First-principles data

In$_{3}$AsSe$_{3}$ in Pmm2, orthorhombic by r2SCAN -> density 5.18 g/cm³, energy above the convex hull of competing phases 13 meV per atom, cohesive energy of the solid 3.11 eV per atom
Nb$_{3}$Te in Pm$\bar{3}$n, cubic, He interstitial defect (He$_{\mathrm{i}}$) by r2SCAN -> binding energy of a single interstitial He atom -3.90 eV, partial atomic volume of a single added He atom 9.2 Å3, change in total magnetic moment of the cell on adding one He atom 0.00 Bohr magnetons
Mg3Al2N4 in C2/c by r²SCANh -> mean atomic volume 11 Å³ per atom
NaLuO2 in R-3m by r²SCAN+rVV10 -> density 7.41 g/cm³, energy above the convex hull of competing phases -144 meV per atom, cohesive energy of the solid 5.97 eV per atom
CsHg in P$\bar{1}$, triclinic by r²SCAN+rVV10 -> E$_{form}$ -0.2 eV per atom
Ca$_{2}$PbSi$_{3}$O$_{9}$ in P$\bar{1}$, triclinic, (001) face by band alignment in G0W0 (on r²SCAN's bands) -> G0W0 ionization potential 8.26 eV, E$_{vac}$ − E$_{CBM}$ (G0W0, most stable face) 1.22 eV
BaSrIr in P21/m by r²SCAN+rVV10 (remark: the magnetic order is undecided) -> maximum local magnetic moment 0.08 Bohr magnetons, magnetic polarization J 0.03 T, modulus of the electron spin polarization P(E$_{F}$) 22 %
ordered GaSe$_{0.75}$S$_{0.25}$ in P6$_{3}$mc, hexagonal by HSE06+D3 -> E$_{form}$ -0.7 eV per atom
As$_{4}$Te$_{4}$ in P2$_{1}$/c, monoclinic by r²SCAN+rVV10 -> net magnetization 0.0 μB per atom
CuIn$_{3}$As$_{2}$Se$_{2}$ in P$\bar{4}$m2, tetragonal, face: (1 1 4) by r²SCAN+rVV10 -> contribution of {114} to the surface area of the equilibrium crystal shape (ECS) 32 %
Ga$_{17}$O$_{16}$(AsPO$_{6}$)(AsO$_{4}$)$_{5}$ in P1, triclinic by r²SCANh -> mean atomic volume 12 Å³ per atom
Hf$_{3}$TiSn$_{4}$O$_{12}$ in Pm, monoclinic by HSE06 -> calculated energy band gap 3.5 eV
beta-iron disilicide by PBEsol -> calculated smallest direct gap 0.79 eV; vs experiment: smallest direct gap 0.87 eV (β, 77 K, optical measurements)
Cu8InGa7O16 in P1, gap: HSE06, wavelength: 589, thickness: 500 by r²SCAN with independent particles and HSE06's gap -> polarization-dependent absorption edge shift 0.08 eV, α(589 nm) 14.04 per μm, photovoltaic efficiency limit for an absorber thickness of 500 nm 31.0 %, ε$_{∞}$ (IPA) 5.59
MnCo3Ge2 in Pmma by r2SCAN -> mean atomic volume 12 Å³ per atom
SrHg$_{7}$Zn$_{8}$S$_{16}$ in P1, triclinic, (01$\bar{1}$) face by r2SCAN (remark: perhaps lowered by a distortion) -> specific surface energy 0.4 J/m2
AlB2-type tantalum diboride by PBEsol -> E$_{form}$ -0.7 eV per atom; vs experiment: formation enthalpy -50.2 kcal/mol
Sr$_{20}$Au$_{7}$SbO$_{32}$ in I$\bar{4}$2m, tetragonal by r²SCANh -> calculated energy band gap 1.0 eV
Ti$_{4}$N$_{3}$ in R$\bar{3}$m, rhombohedral, ion: H, by: interstitial, directions: 1 by a learned potential (on structures that it relaxed and DFT didn't) -> ML-potential diffusion barrier for interstitial hydrogen along the most favourable path 0.44 eV
beta-gallium(II) sulfide in P6$_{3}$/mmc, hexagonal by the Wannier-Mott model (on r²SCAN's masses and permittivity) (remark: by the Wannier-Mott model) -> calculated exciton binding energy included in the optical gap 0.06 eV
Sb$_{5}$Se$_{5}$S$_{2}$ in P1, triclinic by r2SCAN -> density 4.74 g/cm³, energy above the convex hull of competing phases 51 meV per atom, cohesive energy of the solid 2.83 eV per atom
CaLu$_{2}$O$_{4}$ in Pnma, orthorhombic, neutral O vacancy defect (VO), oxygen chemical potential at its upper limit by r2SCAN -> formation energy E$_{f}$ 7.0 eV
Sr3Pd4As4 in Pmmm, (110) surface by r2SCAN -> workfunction 3.5 eV
Sr$_{8}$Pd$_{23}$RuO$_{32}$ in I$\bar{4}$m2, tetragonal by r2SCAN -> bulk modulus K 167 GPa
ZnInSbTe in R3m, rhombohedral by r²SCAN+rVV10 -> density 5.63 g/cm³, energy above the convex hull of competing phases 44 meV per atom, cohesive energy of the solid 2.71 eV per atom
Y3ScO6 in R-3, neutral O vacancy, O-rich by r2SCAN -> formation energy E$_{f}$ 7.0 eV
Mg$_{2}$Ni$_{4}$C in I4$_{1}$/amd, tetragonal by r2SCAN -> density 6.05 g/cm³, energy above the convex hull of competing phases 40 meV per atom, cohesive energy of the solid 4.36 eV per atom, DOS(E$_{F}$) 0.53 per eV per atom
Ag$_{3}$BiTe$_{4}$ in C2/m, monoclinic, neutral Bi vacancy defect (VBi) by r²SCAN+rVV10 -> M$_{tot}$(with vacancy) − M$_{tot}$(pristine) 0.00 Bohr magnetons
CoZr$_{15}$O$_{32}$ in P1, triclinic by PBE0 -> mean atomic volume 11 Å³ per atom
Zr3AgN in Cmcm, orthorhombic by r2SCAN -> net magnetization 0.0 μB per atom
Y4CdS2 in Cmcm by PBEsol -> bulk modulus K 77 GPa
Sr$_{7}$Au$_{3}$ in P6$_{3}$mc, hexagonal, neutral Sr vacancy defect (VSr), strontium chemical potential at its upper limit by r2SCAN -> formation energy E$_{f}$ 1.1 eV